Q: What does ωB97M-V//ωB97X-D3(BJ) give for the gas-phase dissociation RuCl(CO)⁺ → RuCl + CO⁺ (remark: not checked against measurements)?
A: The D(0 K) is 7.30 eV.

Task: estimate the ωB97M-V//ωB97X-D3(BJ) result for the neutral loss of ZrH3 from rearranged gaseous ZrH3Cl⁺ yielding Cl⁺ (remark: not checked against measurements).
Answer: D(0 K) 9.97 eV

Q: What does ωB97M-V//ωB97X-D3(BJ) give for the gas-phase reaction SiH2Cl2⁻ → SiH2Cl⁻ + Cl (remark: not checked against measurements)?
A: The D(0 K) is 3.10 eV.

Task: estimate the ωB97M-V//ωB97X-D3(BJ) result for the gas-phase dissociation BiPh⁻ → Bi + Ph⁻ (remark: not checked against measurements).
Answer: D(0 K) 2.56 eV

Task: estimate the ωB97M-V//ωB97X-D3(BJ) result for F⁻ formation from gas-phase RuO3F2⁻ by neutral loss of RuO3F (remark: not checked against measurements; the double hybrid and the other functionals disagree; unsure, as CCSD(T) disagrees; spin-contaminated).
Answer: D(0 K) 3.41 eV

Task: estimate the ωB97M-V//ωB97X-D3(BJ) result for the gas-phase dissociation Si(iPr)3⁻ → Si(iPr)2⁻ + iPr (remark: not checked against measurements).
Answer: D(0 K) 2.79 eV

Task: estimate the ωB97M-V//ωB97X-D3(BJ) result for the gas-phase dissociation IrMe3⁻ → IrMe2 + CH3⁻ (remark: not checked against measurements).
Answer: D(0 K) 3.13 eV

Q: What does ωB97M-V//ωB97X-D3(BJ) give for the gas-phase dissociation GaMe2(NHtBu)⁻ → GaMe2⁻ + NHtBu (remark: not checked against measurements; the ion is at best metastable)?
A: The D(0 K) is 2.47 eV.

Task: estimate the ωB97M-V//ωB97X-D3(BJ) result for the gas-phase reaction GaOBr⁻ → GaBr⁻ + O (remark: not checked against measurements).
Answer: D(0 K) 4.53 eV

Task: estimate the ωB97M-V//ωB97X-D3(BJ) result for the gas-phase reaction ReO2Br⁻ → ReO2⁻ + Br (remark: not checked against measurements).
Answer: D(0 K) 4.05 eV

Q: What does ωB97M-V//ωB97X-D3(BJ) give for the gas-phase dissociation ZnCl(OEt)⁺ → Zn(OEt)⁺ + Cl (remark: not checked against measurements)?
A: The D(0 K) is 3.18 eV.

Q: What does ωB97M-V//ωB97X-D3(BJ) give for H⁻ formation from gas-phase Ti(O)H⁻ by neutral loss of TiO (remark: not checked against measurements)?
A: The D(0 K) is 2.95 eV.